formula & symmetry & case & method & vacuum work function [eV] \\
\hline
Pt$_{2}$B(021) slab & Cmcm & - & r2SCAN+rVV10 & 5.48 \\
CsC8 & P63/mmc & (0001) surface & r2SCAN meta-GGA & 1.98 \\
LaTiGe$_{3}$(10$\bar{1}$0) slab & P6$_{3}$/mmc & - & r2SCAN meta-GGA & 4.09 \\
Ni4SmSi & #65 & (2 2 1) surface plane, no spin & r2SCAN meta-GGA & 3.82 \\
Pt$_{2}$Cu(0001) slab & P$\bar{3}$m1 & - & r2SCAN meta-GGA & 5.67 \\
HfTaN$_{2}$(10$\bar{1}$2) slab & P6$_{3}$/mmc & - & r2SCAN meta-GGA & 3.53 \\
ZrOsP(10$\bar{1}$1) slab & P$\bar{6}$2m & - & r2SCAN meta-GGA & 4.07 \\
YZrB$_{4}$(11$\bar{2}$4) slab & P6/mmm & - & r2SCAN meta-GGA & 3.35 \\
HfTi$_{2}$N$_{3}$(10$\bar{1}$2) slab & P$\bar{3}$m1 & - & r2SCAN meta-GGA & 2.46 \\
Lu2Co3Ga & P63/mmc & (0001) surface & r2SCAN meta-GGA & 3.12 \\
Os2FeSb & Fm-3m & (100) surface & r2SCAN meta-GGA & 4.64 \\
Ta$_{3}$Au(02$\bar{2}$1) slab & R$\bar{3}$m & - & r2SCAN meta-GGA & 4.57 \\
Sc$_{3}$Rh$_{5}$B$_{2}$(111) slab & P4/mbm & - & r2SCAN meta-GGA & 3.69 \\
Ti$_{2}$Os(0001) slab & P$\bar{3}$m1 & - & r2SCAN meta-GGA & 3.53 \\
Hf2Zr5B4N4 & R-3m & (10-17) surface & DFT (PBEsol) & 3.52 \\
half-Heusler LiGaSn & F-43m & (110) surface & r2SCAN meta-GGA & 4.19 \\
Ba$_{2}$YRe$_{2}$Co$_{2}$Si$_{4}$(001) slab & I$\bar{4}$m2 & - & r2SCAN meta-GGA & 2.41 \\
LaGd & P63/mmc & (10-11) surface & r2SCAN meta-GGA & 3.04 \\
Ti$_{5}$N$_{4}$(001) slab & I4/m & - & r2SCAN meta-GGA & 2.92 \\
Zr$_{2}$IrAl$_{3}$(11$\bar{2}$0) slab & R$\bar{3}$m & - & r2SCAN meta-GGA & 4.17 \\
Nb$_{4}$CoGa(201) slab & P4/mcc & no spin & r2SCAN meta-GGA & 4.01 \\
Ti$_{2}$Pd$_{2}$Pt(010) slab & Cmcm & - & r2SCAN meta-GGA & 4.42 \\
Ti2TcFe & P4/mmm & (101) surface & r2SCAN meta-GGA & 3.27 \\
CsPd2Rh2O8 & C2/m & (001) surface & r2SCAN meta-GGA & 4.89 \\
Mo$_{3}$As(210) slab & Pm$\bar{3}$n & - & r2SCAN meta-GGA & 4.54 \\
Ca$_{2}$La$_{3}$N$_{4}$(201) slab & C2/m & - & r2SCAN meta-GGA & 2.59 \\
Mn$_{3}$FeCo$_{4}$Sb$_{2}$(11$\bar{2}$6) slab & R$\bar{3}$m & - & r2SCAN meta-GGA & 4.20 \\
NiRhP6 & C2/m & (010) surface & r2SCAN meta-GGA & 5.22 \\
Y$_{2}$AgGa(111) slab & Fm$\bar{3}$m & - & r2SCAN meta-GGA & 3.10 \\
PdPt$_{3}$Hg$_{4}$(201) slab & P4/mmm & - & DFT (PBEsol) & 5.01 \\
ZrNiSi(112) slab & Pnma & no spin & r2SCAN meta-GGA & 4.10 \\
Sc$_{3}$RuBr$_{4}$(100) slab & I4/m & - & r2SCAN+rVV10 & 4.29 \\